fluorite-type cobalt disilicide / rev-vdW-DF2 / d_min(Co-Si) 2.316 Å / closest Si–Si separation 2.675 Å